amorphous mixed oxide of indium, gallium and zinc in the atomic proportions 2:2:1, O atom (bonded to 3 Ga; 3.17 Å from the defect) at interstitial H (charge +1; as a hydroxyl; nearest metals Ga at 2.3 Å, Ga at 2.5 Å, Ga at 2.5 Å, In at 2.6 Å and Zn at 3.0 Å) | LAK on r2SCAN geometries (remark: such values missed their lab check; a learned potential made the glass) | ¹⁷O quadrupolar coupling constant C_Q -2.68 MHz
the bcc W(110) / fcc Al(111) junction, listed from the bottom up, matched at 14:15 surface cells, strained by up to 1.6%, each crystal's close-packed rows turned from the last one's by 11° | r2SCAN + Landauer transport (remark: this method missed its lab check; an idealized interface) | ASR (area-specific resistance) 2.13 fΩ m² | average electron reflection coefficient, incident from the bottom W 59.0 % | mean electron reflection probability for incidence from the upper Al 77.6 % | conductance per area from the Landauer formula 0.3205 ×10¹⁵ S/m²
wurtzite GaN containing 8.33 at.% lutetium relative to total cations, Ga44Lu4N48 SQS (one configuration), (0001) film strained biaxially by -2%, homogeneous +P to -P or reverse switching through the layered hexagonal structure | HSE06 on r2SCAN+rVV10 geometries (remark: not checked against measurements) | energy barrier for polarization reversal 596.7 meV per formula unit
single Pt atom on freestanding pristine monolayer GaS | r2SCAN+rVV10 (remark: this method missed its lab check) | E_sheet + E_free atom − E_sheet+atom at the most stable site 5.23 eV | energy at the top of the pass-through barrier, relative to the atom far from the sheet -2.62 eV | energy of the Pt atom at its global minimum site, bulk Pt as reference 0.88 eV | energy of the penetration transition state referenced to bulk Pt 3.49 eV
gas-phase dissociative ionization e⁻ + TaCl2(NMe2) → TaCl2⁺ + NMe2 + 2 e⁻ | r2SCAN-D4//ωB97X-D3(BJ) (remark: not checked against measurements; a ground state's spin is unsure) | thermochemical threshold E_th(0 K) 11.61 eV
gaseous cyclo[C(C(CH3)2)CHCHC(CH2)CHCH], partial pressure 10 Pa in 100 Pa of N2 | unimolecular rate theory on ωB97M-V//PBE0-D3(BJ) (remark: this method missed its lab check on main-group rates; faster routes may be missing) | decadic logarithm of the maximum total rate coefficient for single-step unimolecular decomposition in s⁻¹ at 100 °C -21.8 | decadic logarithm of the maximum total rate coefficient for single-step unimolecular decomposition in s⁻¹ at 200 °C -13.6 | decadic logarithm of the maximum total rate coefficient for single-step unimolecular decomposition in s⁻¹ at 300 °C -8.2 | decadic logarithm of the maximum total rate coefficient for single-step unimolecular decomposition in s⁻¹ at 400 °C -4.4 | temperature giving an upper bound of 0.01 s⁻¹ on the total first-order rate constant for one-step unimolecular decomposition 485 °C
amorphous HfO2 with 6.7 OH per nm², reaction O-H* + HfCp(NMe2)3 → O-Hf(C5H5)(NMe2)2* + HNMe2 (HfCp(NMe2)3 = (cyclopentadienyl)tris(dimethylamido)hafnium) at a full inhibitor layer of 3-hexyne (bound by hexyne + H* → C6H11*; 2.5 per nm²), less one molecule per cell,, 1.19 nm² cell, gas at 10 Pa | transition-state theory on ωB97M-V//r2SCAN+rVV10 (remark: not checked against measurements; one patch of a glass that a learned potential made; with estimated vibrations) | Arrhenius activation energy at 250 °C, relative to the adsorbed state 0.69 eV | log k (base 10, k in s⁻¹) for the surface reaction from the adsorbed state at 250 °C 4.8 | log10 of the reaction probability per impingement at T = 250 °C -3.6
bare CoSi2(111), ending in a Si-Co-Si trilayer, O atom (bonded to H and C, and to Si of the surface) of intact adsorbed CF3COOH, coverage 0.91 per nm² | PBEsol ΔSCF on r2SCAN+rVV10 geometries (remark: not checked against measurements; at best metastable, as a reacted form is lower) | XPS chemical shift of O 1s vs. O bonded to H and C in the free CF3COOH molecule, corrected by adding the adsorbate-free surface's work function -2.46 eV